Calculated properties

## orthorhombic Ga2NiBa (Cmcm, #63), copper substitutional on nickel, 1 in every 8 substituted
DFT (PBEsol) results
density of states within about 0.4 eV of the Fermi level: 0.561 states/eV per atom

## orthorhombic B3N2P (C222, #21), neutral missing nitrogen atom (site 1 of 3), calculated in a cell of 72 atoms
r2SCAN meta-GGA results
computed widest gap near the Fermi level: 0.512 eV
computed gap between filled and empty levels: 0.512 eV

## monoclinic ordered Mg0.4Cd0.6Te (Cm, #8), antimony substitutional on cadmium (site 1 of 3), 1 in every 9 substituted
WC results
net spin moment of the cell: 1 μB
largest spin moment on one atom: 0.259 μB

## hexagonal Cu3Ir (P63/mmc, #194)
SevenNet-l3i5 (machine-learned potential) results
lowest optical phonon at the zone centre (negative if imaginary): 39.34 cm⁻¹

## tetragonal AlMo2Ti3(1 0 1) (P4/mmm, #123), d_slab = 12.1 Å
DFT-LDA results
remark: doubtful: it includes the strain energy of another functional's geometry
surface energy: 2.6 J/m2

## triclinic Zr3Hf3CN3 (P1, #1), tantalum substitutional on zirconium (next to 2 C and 4 N), 1 in every 9 substituted
BEEF-vdW results
remark: doubtful: the cells may differ in a second way, such as a distortion that only some of them made, so their differences needn't come from the stated change
density of states within about 0.4 eV of the Fermi level: 0.614 states/eV per atom

## monoclinic Sc4Te4Se (C2/m, #12), iodine substitutional on tellurium (5-fold site), 1 in every 12 substituted
DFT (PBEsol) results
density of states within about 0.4 eV of the Fermi level: 0.454 states/eV per atom

## cubic AuPd7 (Fm-3m, #225), lithium substitutional on palladium (next to 2 Au and 10 Pd), 1 in every 28 substituted
MS1 results
density of states within about 0.4 eV of the Fermi level: 1.360 states/eV per atom

## monoclinic Ir2Ba2BGe2(0 1 0) (C2/m, #12), d_slab = 8.6 Å
r2SCAN meta-GGA results
work function: 3.5 eV

## cubic SnZnCa (F-43m, #216), neutral missing zinc atom, 24-atom cell, chemical potentials of the pure elements
r2SCAN meta-GGA results
defect formation energy: 0.5 eV

## monoclinic ZrBaSiO5 (C2/c, #15), neutral missing zirconium atom, calculated in a cell of 32 atoms
PBEsol+SOC results
remark: doubtful: the run may have ended in a false, metastable or unconverged electronic or spin state
net spin moment of the cell: 0.005 μB
largest spin moment on one atom: 0.002 μB

## rhombohedral Al2PtSr (R-3m, #166), neutral missing strontium atom, calculated in a cell of 32 atoms
r2SCAN meta-GGA results
mean outward shift of the defect site's first shell of neighbours: 0.026 Å
largest shift of a host atom: 0.221 Å

## Li4Ta7Nb5O32 (P1)
vdW-DF-cx results
remark: doubtful
mean electron mass: 3.48 m_e

## rhombohedral Ga3WHf2 (R-3m, #166)
MACE-MPA-0 (machine-learned potential) results
volume: 17 Å³/atom

## CaTiP2O8 (C2/m), Si substituting for P, 1 in 6
TM results
net spin moment of the cell: 1 μB
largest spin moment on one atom: 0.569 μB

## Co3NiSiGe (Pmn21), neutral Si vacancy, 24-atom cell
DFT (PBEsol) results
density of states within about 0.4 eV of the Fermi level: 1.021 states/eV per atom
spin polarisation near the Fermi level: -31.55 %
net spin moment of the cell: 9.182 μB
largest spin moment on one atom: 1.237 μB